Simulation summary

trigonal GaFeAg2O4 (P-3m1); HSE06; high-frequency dielectric constant: 5.60; real part of the refractive index: 2.37; double refraction: 0.118; R (below E_g): 0.165; electronic contribution to the polarizability: 14.1 Å³ per formula unit